r2SCAN meta-GGA run on SnPbS₂ (space group R-3m), neutral Sn vacancy, supercell size: 28 atoms finished: theoretical widest gap near the Fermi level = 0.462 eV, theoretical gap between filled and empty levels = 0.000 eV [measured: undoped SnPbS2 (Pnma): optical gap 1.05 eV]
r2SCAN meta-GGA run on AlScCO (space group P6₃mc), neutral C vacancy, supercell size: 32 atoms finished: theoretical widest gap near the Fermi level = 1.083 eV, theoretical gap between filled and empty levels = 0.000 eV